DFT results

1. Ta5NbN6 (10-10) in P-62m, 13.5 Å film: r2SCAN surface energy σ 3.33 J/m²
2. orthorhombic PtSi in Pnma, (001) surface, 9.0 Å film: PET-OMat-S (machine-learned potential) surface energy σ 1.36 J/m²
3. PdSeS in Pca21, (100) surface, 5.8 Å film: WC (remark: doubtful: it includes the strain energy of another functional's geometry) surface energy σ 0.46 J/m²
4. In2GaAl2As5 in Cm, (010) surface, 6.2 Å film: MACE-MPA-0+D3(BJ) (machine-learned potential) surface energy σ 0.76 J/m²
5. AgAl3 (1 0 0) in C2/m, 9.6 Å film: PBE surface energy σ 0.63 J/m²
6. CuCrS2 (11-20) in R3m, 5.2 Å film: r2SCAN surface energy σ 0.80 J/m²
7. Ni2PdSb4 (0 0 1) in C2/m, 5.3 Å film: PBEsol surface energy σ 0.39 J/m²
8. ordered Mg0.5Cd0.5S (11-20) in R3m, 6.1 Å film: SevenNet-0+D3(BJ) (machine-learned potential) surface energy σ 0.73 J/m²